DFT results

Q: What does vdW-DF-cx give for monoclinic GeSiO4 [C2] (-2.4% isotropic strain within the (001) plane)?
A: The mean electron mass is 0.85 m_e.

Task: estimate the LDA result for tetragonal Cs3Na2Cl5 [P4/mmm].
Answer: mean electron mass 0.40 m_e

Q: What does PBEsol give for SnGeSi2O8 [P3] (at 4 GPa)?
A: The mean electron mass is 0.53 m_e.

Q: What does PBE give for rhombohedral Ge3Si2 [R3m] (remark: doubtful)?
A: The mean electron mass is 0.07 m_e.